* WMo2Al8 (C2/m), (100) surface, 13.5 Å film: PBEsol+DMFT largest lasting magnetic moment of any d shell in the paramagnetic regime 0.516 μB, largest unscreened (instantaneous) d-shell local moment 1.801 μB, quasiparticle mass enhancement 1.222